Simulation summary

an N dangling bond (backed by three Ga) with O in place of the N near the interface of Si3N4 on the polar faces of GaN, 1.1 Å into the GaN from interface 2, the N face, (000-1), of GaN against Si3N4 by r²SCAN (remark: one site in one model; not checked against measurements) → ΔE of passivation with O₂ and N₂ molecular references at E_F = E_midgap(GaN), negative = exothermic -4.11 eV